[r2SCAN] AuAgPd in Imm2, no. 44, (110) surface plane: surface energy = 1.1 J/m²
[r2SCAN] LuNiAs in F-43m: magnetic moment = 0.0 μB per atom
[r2SCAN+rVV10] CaF2-type NiSi2: formation energy = -0.4 eV per atom; vs experiment: formation enthalpy = -94.2 kJ/mol (298 K)
[r2SCAN+rVV10] ordered CsI0.5Br0.5 in P4/mmm, no. 123: density = 4.61 g/cm³, energy above competing phases = 8 meV/atom, cohesive energy = 3.05 eV/atom
[PBE bands matched to HSE06, with golden-rule ionisation and PBE phonon scattering in an energy-diffusion equation] 1.1 µm of InP, doped to 1e15 cm⁻³: field at which holes ionise 10⁴ times per cm = 0.392 MV/cm
[r2SCAN+rVV10] Mo3Sr2Ba2O10 in I4/mmm, no. 139: magnetic moment = 0.0 μB per atom
[VASP (HSE06 on PBE+U geometries)] Ca in 20 nm of Ga17In19N36: level above the valence edge = 0.5157 eV, barrier to electron capture = 0.179 eV, log10 of the SRH lifetime = -7.48 s
[a learned potential, which relaxed it where DFT didn't] Y2B2Cl in P-6m2, no. 187: volume, as a learned potential alone relaxes it = 15.30 Å³ per atom, formation energy, as a learned potential alone relaxes it = -1.111 eV per atom, energy above rivals, as a learned potential alone relaxes it = 38 meV per atom
[r2SCAN] Ga4Cr in Im-3m, no. 229: volume = 18 Å³ per atom
[spin-polarised PBEsol] Ru(substrate)/Ni3/Re1/Ag1 strained by +2.5%: work function = 4.86 eV, cap's work of separation = 6.40 J/m²
[PBE] Pt2CsGe2 in I4/mmm, no. 139: volume = 28 Å³ per atom
[PBEsol] ScBaNaGe2O7 in P-1, no. 2: magnetic moment = 0.0 μB per atom
[VASP (PBEsol with hybrid band edges)] arsenic-doped ZnTe containing 35 mol% CdTe, with a dopant concentration of 10^20.2 cm⁻³, grown at 1000 °C and anion share 0.55: log10 of the holes per cm³ = 19.64, acceptor level = 0.0577 eV, log10 of the compensating charge per cm³ = 19.78, supersaturation = 0.467 eV
[PBEsol] Pt3ReB in P-3m1, no. 164: density = 19.69 g/cm³, states at Fermi level = 1.22 per eV per atom
[PBE] AlOs in P4/nmm, no. 129, (001) surface plane: surface energy = 1.7 J/m²
[VASP (PBE, half hole)] surface with H-Si-O-Si-Br dimer units at a strain of +1%: Si 2p shift of the right atom = 1.64 eV